Simulation summary

Compound; Space group; System; Theory; Remark; Result
α-quartz silica; -; C in an interstitial position, spin state with total moment 0 μB for defect charge +2 and 1 μB for defect charge +1; DFT (r2SCAN); "the same atoms are lower as another defect; a lower electronic state was found; one charge is never the lowest (negative U); the carrier changes its orbital on the way; one vibration describes it poorly; such barriers missed their lab check, and real ones can be far lower"; "height of the crossing point above the initial-state minimum in the configuration coordinate diagram, hole capture at q = +1 0.60 eV; Marcus-theory energy barrier to hole capture, initial charge +1 0.06 eV"
monoclinic ZrO2; P21/c; Li on Zr's site, net spin 1 μB at charge 0 and 0 μB at charge -1; DD-r²SCAN; "the host also self-traps holes; from an extrapolated curve; such barriers missed their lab check, and real ones can be far lower"; height of the crossing point above the initial-state minimum in the configuration coordinate diagram, hole capture at q = -1 0.05 eV
monoclinic HfO2; P21/c; Re on Hf's site, net spin 2 μB at charge -1 and 3 μB at charge -2; hybrid DFT (HSE06); "a lower electronic state was found; one charge is never the lowest (negative U); the spin is unsure; the carrier changes its orbital on the way; one vibration describes it poorly; from an extrapolated curve; such barriers missed their lab check, and real ones can be far lower"; "ΔEb for electron capture, q = -1 (classical, from potential energy curves along the configuration coordinate) 1.06 eV; Marcus activation energy for electron capture by the defect in charge state -1 0.44 eV"
c-silicon; -; substitutional Al impurity complexed with a substitutional Au impurity, spin state with total moment 1 μB for defect charge -1 and 0 μB for defect charge -2; DD-r²SCAN; "from an extrapolated curve; such barriers missed their lab check, and real ones can be far lower"; height of the crossing point above the initial-state minimum in the configuration coordinate diagram, hole capture at q = -2 1.67 eV
IGZO; P2/m; N-for-O substitution complexed with a vacancy on the O sublattice, ordered-cation model, one O site coordinated by 2 Ga and 2 Zn at 2.03 Å on average, another O site by 3 In and 1 Zn at 2.12 Å on average, total magnetization 1 μB (q = +2) and 0 μB (q = +1), q = +1 in a metastable geometry; DD-r²SCAN; "the pair isn't bound at some charges; such barriers missed their lab check, and real ones can be far lower"; "ΔEb for electron capture, q = +2 (classical, from potential energy curves along the configuration coordinate) 0.18 eV; Marcus activation energy for electron capture by the defect in charge state +2 0.11 eV; height of the crossing point above the initial-state minimum in the configuration coordinate diagram, hole capture at q = +1 0.34 eV; Marcus-theory energy barrier to hole capture, initial charge +1 0.25 eV"
beta-Ga2O3; C2/m; Cu on Ga's site, on the Ga site with 6 O neighbours at a mean 2.00 Å, net spin 2 μB at charge 0 and 1 μB at charge -1; HISS; "from an extrapolated curve; such barriers missed their lab check, and real ones can be far lower"; ΔEb for electron capture, q = 0 (classical, from potential energy curves along the configuration coordinate) 0.93 eV
β-silicon nitride; P63/m; Si self-interstitial, spin state with total moment 0 μB for defect charge 0 and 1 μB for defect charge -1; hybrid DFT (HSE06); "the spin is unsure; a lower electronic state was found; one vibration describes it poorly; from an extrapolated curve; such barriers missed their lab check, and real ones can be far lower"; ΔEb for electron capture, q = 0 (classical, from potential energy curves along the configuration coordinate) 0.02 eV
4H-silicon carbide; P63mc; Os-for-Si substitution, Si site with quasi-cubic stacking, spin magnetic moments of 1 μB in the +1 charge state and 0 μB in the 0 charge state, with the 0 state in a metastable atomic configuration; hybrid DFT (HSE06); "from an extrapolated curve; such barriers missed their lab check, and real ones can be far lower"; height of the crossing point above the initial-state minimum in the configuration coordinate diagram, hole capture at q = 0 0.77 eV